First-principles data

compound	symmetry	functional	calculated energy gap [eV]
monoclinic Zr-Rh-Au compound Zr2RhAu6	No. 12	HSE	0.00